Computed values

| Formula | Symmetry | System | Theory | m$_{e}$* [m0] |
|---|---|---|---|---|
| ZrHf$_{3}$Se$_{8}$ | - | 2D slab, uniaxial strain ε$_{xx}$ = +3%, x ∥ shortest lattice vector | r²SCAN | 0.37 |
| SnZrGe$_{2}$O$_{8}$ | Cmmm | - | PBE | 0.26 |
| zinc metasilicate | Imm2 | biaxial ε$_{∥}$ = +2%, (010) plane | PBEsol | 0.31 |
| In2GaSe3 | C2/m | - | PBEsol+D3 | 0.18 |